harmonic transition-state theory on optB88-vdW//rev-vdW-DF2 gives loss of the CH3C(CH)C(CH2)CH3 ligand from adsorbed Ru(CH3C(CH)C(CH2)CH3)(CO)3, giving Ru(CO)3* + CH3C(CH)C(CH2)CH3*, on Ru(10-11) (remark: the same calculation in rev-vdW-DF2 missed its lab check on barriers) a log10(k1/s⁻¹), forward step, T = 200 °C of 9.0, a log10(k1/s⁻¹), forward step, T = 300 °C of 9.5 and a log10(k1/s⁻¹), forward step, T = 400 °C of 9.8.
harmonic transition-state theory on RPBE//rev-vdW-DF2 gives SiH2OH* dissociation to SiHOH* + H* at the (111) surface of molybdenum a log10(k1/s⁻¹), forward step, T = 200 °C of 10.8, a log10(k1/s⁻¹), forward step, T = 300 °C of 11.2, a log10(k1/s⁻¹), forward step, T = 400 °C of 11.5 and a log10 of the reverse rate constant in s⁻¹ at 300 °C, per site at unit coverages of 8.9.